Simulation summary

Crystal; Symmetry; Case; Theory; Remark; Result
Ni6Si2B; P-62m; (11-21) surface; RPBE; -; "adsorption energy of H by RPBE -0.56 eV; adsorption energy of S by RPBE -1.47 eV; adsorption energy of H less that of S by RPBE 0.91 eV"
MgPd₁₂Cd₃; Im-3m; (1 1 1) surface plane; RPBE; -; "adsorption energy of H by RPBE -0.39 eV; adsorption energy of O by RPBE 1.03 eV; adsorption energy of H less that of O by RPBE -1.42 eV"
K₂Ag₂GeS₄; Fddd; (0 1 1) surface plane; RPBE; relaxed again to a c axis 8% longer than its try's; adsorption energy of H by RPBE 1.21 eV
LaCoGeN; P4/nmm; (0 0 1) surface plane; RPBE; -; adsorption energy of H by RPBE -0.21 eV
SmNi₂Sn₂; P2₁/m; slab: large; RPBE; -; "adsorption energy of H by RPBE -0.55 eV; adsorption energy of S by RPBE -2.05 eV; adsorption energy of H less that of S by RPBE 1.50 eV"
YMg₄Cu; Cmmm; (0 0 1) surface plane, slab: large; RPBE; -; adsorption energy of H by RPBE -0.54 eV
Ba₁₁In₆O₃; I4/mcm; (0 0 1) surface plane; RPBE; -; adsorption energy of H by RPBE -0.49 eV
Ta₂CAs; P6₃/mmc; (0001) surface plane; RPBE; -; adsorption energy of H by RPBE -0.83 eV
CuMg₂InSe₄; Cm; (0 1 0) surface plane; RPBE; -; adsorption energy of H by RPBE 0.61 eV
Zr₂Cd₃; I4/mmm; (0 0 1) surface plane; RPBE; -; "adsorption energy of H by RPBE 0.31 eV; adsorption energy of OH by RPBE 0.18 eV; adsorption energy of H less that of OH by RPBE 0.13 eV"
Mg3ZnN; Pm-3m; (100) surface; RPBE; -; adsorption energy of H by RPBE -0.43 eV
Ag₂HgSnSe₃S; Cm; (0 1 0) surface plane; RPBE; relaxed again to a volume 11% larger than its try's; adsorption energy of H by RPBE 0.36 eV
Mn₅B₆; Cmmm; (1 3 1) surface plane; RPBE; -; "adsorption energy of H by RPBE -0.42 eV; adsorption energy of CH3 by RPBE 0.54 eV; adsorption energy of H less that of CH3 by RPBE -0.96 eV"
beta-ThSi₂; -; -; RPBE; -; adsorption energy of H by RPBE 0.11 eV
MnCo₃Al₄; I4/mmm; (1 1 0) surface plane, slab: large; RPBE; relaxed again into space group Im-3m; "adsorption energy of H by RPBE -0.42 eV; adsorption energy of S by RPBE -1.66 eV; adsorption energy of H less that of S by RPBE 1.24 eV"
Sc₅Zr₄N₁₀; C2/m; (0 1 0) surface plane; RPBE; -; adsorption energy of H by RPBE -0.516 eV
Li₂BaSnTe₄; I-42m; (1 0 0) surface plane; RPBE; relaxed again to a volume 9% larger than its try's; adsorption energy of H by RPBE 0.90 eV
AgTaS₃; Cmcm; (0 0 1) surface plane; RPBE; -; adsorption energy of H by RPBE 0.45 eV
SrNi2Ga2; I4/mmm; (001) surface, slab: large; RPBE; -; adsorption energy of H by RPBE 0.04 eV
NiAuIn; P63/mmc; -; RPBE; -; "adsorption energy of H by RPBE -0.08 eV; adsorption energy of OH by RPBE 0.08 eV; adsorption energy of H less that of OH by RPBE -0.15 eV"
PtGaSn; P4/nmm; (1 0 1) surface plane; RPBE; -; "adsorption energy of H by RPBE 0.07 eV; adsorption energy of OH by RPBE 0.15 eV; adsorption energy of H less that of OH by RPBE -0.08 eV"
Hf3NiN; Cmcm; (130) surface; RPBE; -; adsorption energy of H by RPBE -0.939 eV
W₂Si; I4/mcm; slab: large; RPBE; -; "adsorption energy of H by RPBE -0.75 eV; adsorption energy of OH by RPBE -1.117 eV; adsorption energy of H less that of OH by RPBE 0.36 eV"
Mg₂BiN; R-3m; (0001) surface plane; RPBE; -; adsorption energy of H by RPBE -0.21 eV